Simulation summary

With the Boltzmann equation for a metal (on r2SCAN's electron-phonon coupling, with PBEsol's spin-orbit correction), we obtain for HfMg2N2 [P-3m1] (spin-orbit: if heavy) an electron-phonon resistivity ρe-ph at T = 300 K of 10.89 micro-ohm cm, a r2SCAN electron-phonon resistivity at 300 K in the lowest-resistivity direction, including any SOC correction of 7.73 micro-ohm cm, a ρ_max/ρ_min over directions (r2SCAN, SOC-corrected where applicable) of 7.82, a r2SCAN electron mean free path at 300 K, including any spin-orbit correction of 23.6 nm, an electron Drude lifetime τD at T = 300 K from r2SCAN, with spin–orbit correction if any of 27.7 fs and a r2SCAN square-wire resistivity ρ (w = 8 nm, T = 300 K, any SOC correction included) of 19.4 micro-ohm cm.
Calculations on a (211) slab of NbTa2B2 [P4/mbm] with r2SCAN yield a γ_surf of 3.28 J/m².
Calculations on Sn2Sr6NF [Fm-3m] with a fit to the RPA's screening (on r2SCAN's bands) yield an inverse screening length of 1.15 Å⁻¹.
Calculations on Zr4ScB4C3 [P-3m1] with r2SCAN yield an enthalpy of formation of -0.92 eV/atom.
With r2SCAN, we obtain for a (10-12) slab of Mo2Ti [P-3m1] a γ_surf of 2.87 J/m².
Calculations on MgSr3O [Pm-3m] with r2SCAN+rVV10 yield an optical transmission window width above the lowest-energy plasmon of 0.00 eV, a hyperbolic window width ΔE of 0.00 eV, a CIELAB chroma of 10, a L* value of 67, a CIELAB a* of 4 and a CIE 1976 colour parameter b* of -9.
Calculations on Tc3Hf4ScO [P4/mmm] with r2SCAN yield a theoretical bandgap of 0.00 eV.
With r2SCAN with the gap of HSE06, with independent particles, we obtain for Hg2BeTe3 [Imm2] an imaginary part of the film's refractive index at 248 nm of 1.59 and a n_film(248 nm) of 2.42.
Calculations on Cu2LiNaO4 [P2/m] with r2SCAN+U yield a shear modulus of elasticity of 43 GPa and an elastic modulus of 109 GPa.
With Boltzmann equation in r2SCAN, we obtain for NbCuCs2Te4 [C2] an off-diagonal fraction κOD/κL at 300 K (BTE, r2SCAN) of 15.30 %, a κph anisotropy ratio (max/min, 300 K, r2SCAN-BTE) of 4.26, a lowest directional κL at 300 K (r2SCAN, phonon BTE) of 0.21 W/(m K), an average frequency-normalised phonon linewidth at 300 K (Boltzmann transport, r2SCAN) of 5.68 % and an average lattice thermal conductivity at 300 K (r2SCAN) of 0.48 W/(m K).
Calculations on AlNa2K3Ge2S8 [C2] with r2SCAN yield a bulk modulus B of 17 GPa.
With r2SCAN, we obtain for a (112) slab of Ni2PrB2C [I4/mmm] (no spin) a γ_surf of 1.44 J/m².
With r2SCAN's bands fitted to HSE06's (without spin-orbit coupling), we obtain for CuLiTe [I-4c2] (temperature: 600, bands: hse06, doping: 21) an Eg (HSE06) of the input bands (negative values indicate overlap) of 2.04 eV.
With r2SCAN, we obtain for Nb4Ca3KO12 [Im-3] a shear modulus of elasticity of 93 GPa and an elastic modulus of 239 GPa.
With HSE06, we obtain for S [R-3] a theoretical bandgap of 2.89 eV. In the lab, S (Fddd) shows a band gap of 2.6 eV (300 K).
Calculations on SnPtO3 [R-3] (temperature: 300) with Boltzmann equation in r2SCAN+rVV10 yield an isotropically averaged lattice contribution to the thermal conductivity at 300 K (vdW-corrected r2SCAN) of 23.2 W/(m K), an average frequency-normalised phonon linewidth at 300 K (Boltzmann transport, r2SCAN) of 0.80 % and an off-diagonal fraction κOD/κL at 300 K (BTE, r2SCAN) of 1.00 %.